First-principles data

Calculations on Feᵢ in monoclinic HfO₂ in P2₁/c, #14 (charge +2, spin 2, about Ci symmetry, nucleus: Hf with 7 O at 2.03 to 2.24 Å, 3.79 Å from the atom with the most spin, mean of 2 alike) with HSE (remark: hardly checked against measurements for such a metal; the isotropic part lacks core polarization) yield a smallest-magnitude principal value of the ¹⁷⁷Hf hyperfine tensor of 1.36 MHz, an intermediate-magnitude principal value of the ¹⁷⁷Hf hyperfine tensor of 1.42 MHz and a largest-magnitude principal value of the ¹⁷⁷Hf hyperfine tensor of 2.01 MHz.